At the DFT (PBE) level, Zr substituting for Hf in TiHfCN in P4/mmm (under +0.5% of biaxial strain in the (001) plane (on the ordered crystal's own axes), 12.5% Zr) shows a near-Fermi-level density of states (DOS, window half-width ≈ 0.4 eV) of 0.287 states/eV per atom.

According to r2SCAN meta-GGA, Zr2Pt2Si3Ge in No. 6 has a near-Fermi-level density of states (DOS, window half-width ≈ 0.4 eV) of 0.312 states/eV per atom.

According to DFT (PBEsol), a free-standing 2D crystal of GaSbTe3 has a near-Fermi-level density of states (DOS, window half-width ≈ 0.4 eV) of 0.317 states/eV per atom.

According to r2SCAN meta-GGA, a B substitutional on C (site 2 of 2) in Pb3C2Ge in No. 156 (25% B doping) has a near-Fermi-level density of states (DOS, window half-width ≈ 0.4 eV) of 0.218 states/eV per atom.

According to DFT (PBE), Fe2ScIn3S8 (iron scandium indium sulfide) in No. 166 has a near-Fermi-level density of states (DOS, window half-width ≈ 0.4 eV) of 0.385 states/eV per atom, a degree of spin polarisation around E_F of -98.04 %, a largest atomic spin magnetic moment of 3.178 μB and an alloy formation enthalpy from the Fd-3m parent compounds FeIn2S4 and FeSc2S4 of 12.84 meV/atom.

At the SCAN level, Ta5VN6 (tantalum vanadium nitride) in No. 174 shows a near-Fermi-level density of states (DOS, window half-width ≈ 0.4 eV) of 0.155 states/eV per atom.

At the WC level, B substituting for Se (3-fold site) in Chevrel-phase Mo6InSe8 in R-3 (1 in 16) shows a near-Fermi-level density of states (DOS, window half-width ≈ 0.4 eV) of 0.517 states/eV per atom.

At the r2SCAN meta-GGA level, the neutral H interstitial in BaAlGe (barium aluminum germanide) in No. 187 (24-site supercell) shows a near-Fermi-level density of states (DOS, window half-width ≈ 0.4 eV) of 0.393 states/eV per atom.